| crystal | symmetry | case | experiment | theory | remark | result |
|---|---|---|---|---|---|---|
| WMoO6 | P4mm | +1.5% axial strain in the [100] direction | - | DFT (PBE) | - | energy relative to the unstrained structure 2.099 meV atom⁻¹; uniaxial stress (+ tensile, − compressive) 3.088 GPa |
| MoW2Si6 | C222 | - | - | revTPSS | doubtful: it includes the strain energy of another functional's geometry | formation energy per atom -0.51 eV atom⁻¹ |
| In8CuAg3 | C222 | - | - | PBE+D3(BJ) | doubtful | near-Fermi-level density of states (DOS, window half-width ≈ 0.4 eV) 0.323 states/eV per atom |
| Cr2TiZrN4 | P2/m | - | - | DFT (PBEsol) | - | magnetization M 0.51 μB/atom |
| Sn2CGe | P3m1 | - | - | PET-MAD-S 1.6 (machine-learned potential) | - | bulk elastic modulus 71 GPa |
| Nb2MgSr3O9 | P-3m1 | +0.5% axial strain in the [11-20] direction | - | RPBE | doubtful | directional harmonic mean hole mass ⟨1/mh*⟩⁻¹ 1.303 mₑ |
| SnZnSeTe | P-6m2 | - | - | HSEsol | - | calculated minimum vertical band gap 0.927 eV |
| LuLiCs2Cl6 | R-3m | -1.2% axial strain in the [11-20] direction | - | DFT (LDA) | - | V/N 25.7 Å³ per atom |
| Cu3NiPt2 | P-3m1 | (0001) plane strained biaxially by -2% | - | DFT (PBEsol) | - | near-Fermi-level density of states (DOS, window half-width ≈ 0.2 eV) 0.792 states/eV per atom; spin polarization near the Fermi level -50.94 %; maximum spin magnetic moment on a single atom 0.702 μ_B |
| CdZnO2 | R3m | at 8 GPa | - | PET-OMat-S (machine-learned potential) | without LO-TO splitting | ω_max(Γ) 570 1/cm |
| GeBiSb3Te7 | P3m1 | under biaxial strain of -4.5% in the (11-20) plane, other dimensions fixed | - | rev-vdW-DF2 | - | mean nearest-neighbor separation 2.952 Å; minimum distance from Bi to its nearest neighbors 3.003 Å; distance from bismuth to the furthest atom in its first coordination sphere 3.204 Å |
| L10 CuNi | P4/mmm | (100) plane strained biaxially by +1.5% | - | EAM (force field) | - | minimum optical phonon frequency ω_min at the Γ point (imaginary modes negative) 171.7 1/cm |
| GaIn2BiSe6 | R3 | +5.4% shear deformation between [11-20] and [0001] | - | PBE+D3(BJ) | - | calculated energy band gap 0.63 eV |
| trigonal Te | - | -4.5% axial strain in the [1-100] direction | unstrained Te (hexagonal, P3121): a = 4.45, c = 5.9 Å; unstrained Te (hexagonal-rhombohedral, P3121): density = 6.24 g/cm³ (293 K) | PBE+D3(BJ) | - | a-axis length 4.184 Å; cell length c 6.041 Å; ρ_calc 6.740 g/cc; mean nearest-neighbor separation 2.918 Å; minimum distance from Te to its nearest neighbors 2.918 Å; distance from tellurium to the furthest atom in its first coordination sphere 2.929 Å |
| InScY2N4 | P2/m | - | - | revPBE | doubtful: it includes the strain energy of another functional's geometry | formation energy per atom -1.06 eV atom⁻¹ |
| Al2CdSe2Te2 | P1 | - | - | MS2 | - | calculated energy band gap 0.83 eV |
| SbMnO3 | P6_3/mmc | - | - | DFT (PBEsol) | - | magnetization M 0.80 μB/atom |
| CoBi2TiO6 | C2/c | - | - | PBE+U | - | a-axis length 9.769 Å; b-axis lattice constant 5.587 Å; cell length c 9.863 Å; conventional-cell β 108.7 deg |
| Al2InBP4 | R3m | - | - | PET-MAD-S 1.6 (machine-learned potential) | without LO-TO splitting | ω_max(Γ) 713 1/cm |
| FeAgS2O8 | C2/m | - | - | PBE+U | - | a-axis length 8.336 Å; b-axis lattice constant 5.245 Å; cell length c 7.713 Å; conventional-cell β 94.70 deg |
| Hf3SiNb2N6 | P-3m1 | - | - | DFT (PBEsol) | - | near-Fermi-level density of states (DOS, window half-width ≈ 0.4 eV) 0.338 states/eV per atom |
| vacancy-ordered double perovskite SnRb2Br6 | Fm-3m | (001) plane strained biaxially by -2.25% | - | DFT (PBEsol) | - | V/N 32.6 Å³ per atom |
| SnSi2GeO8 | P-4m2 | - | - | HSE03 | - | calculated energy band gap 4.92 eV |
| D019 V3Sn | P63/mmc | at 4 GPa | - | DFT (r2SCAN) | - | near-Fermi-level density of states (DOS, window half-width ≈ 0.2 eV) 1.148 states/eV per atom |
| VTa3O10 | Pm | 10 GPa | - | optB88-vdW+U | - | calculated minimum vertical band gap 2.147 eV |
| In3NAsSb | P3m1 | (0001) plane strained biaxially by +1.6% | - | PW91 | doubtful: it includes the strain energy of another functional's geometry | energy relative to the unstrained structure -4.866 meV atom⁻¹ |
| Cu2S | P43212 | +1% uniaxial strain along [110], other dimensions held | - | r2SCAN+D3(BJ)-ATM | - | energy relative to the unstrained structure 0.671 meV atom⁻¹; uniaxial stress (+ tensile, − compressive) 1.493 GPa |
| SrMg2N2 | P4mm | -1% uniaxial strain along [100] | - | SevenNet-l3i5 (machine-learned potential) | - | energy relative to the unstrained structure 0.739 meV atom⁻¹; uniaxial stress (+ tensile, − compressive) -1.415 GPa |
| ZrHfSi2 | P2_1/c | +3% [001] uniaxial strain, lateral dimensions fixed | - | DFT (PBEsol) | - | mean nearest-neighbor separation 2.581 Å; minimum distance from Hf to its nearest neighbors 2.715 Å; distance from hafnium to the furthest atom in its first coordination sphere 2.910 Å |
| GaScMgC2 | P-4m2 | - | - | DFT (PBE) | - | minimum optical phonon frequency ω_min at the Γ point (imaginary modes negative) -89.07 1/cm |
| ZnCo2S4 | Fd-3m | +2.4% biaxial strain in the (110) plane | - | DFT (PBEsol) | - | directional harmonic mean hole mass ⟨1/mh*⟩⁻¹ 1.874 mₑ; energy relative to the unstrained structure 11.32 meV atom⁻¹; average in-plane stress (σxx + σyy)/2 (tensile > 0) 4.983 GPa |
| Mo5RuN6 | P-3m1 | - | - | DFT (PBE) | - | V/N 10.0 Å³ per atom |